the gas-phase reaction Sb(SMe)3 → Sb(SMe)2 + SMe / ωB97M-V//PBE0-D3(BJ) (remark: not checked against measurements) / BDE at 298 K 234.7 kJ mol⁻¹ / Gibbs free energy of reaction at 298 K and 1 bar 186 kJ mol⁻¹ / Gibbs free energy of reaction at 500 K and 1 bar 151 kJ mol⁻¹ / Gibbs free energy of reaction at 700 K and 1 bar 116 kJ mol⁻¹
gas-phase reaction Cu(dmamp) → Cu + dmamp, dmamp: 1-dimethylamino-2-methyl-2-propoxo / PBE0-D3(BJ) (remark: not checked against measurements) / BDE at 298 K 268.3 kJ mol⁻¹ / reaction entropy ΔSr (298 K, 1 bar) 148 J/(mol K)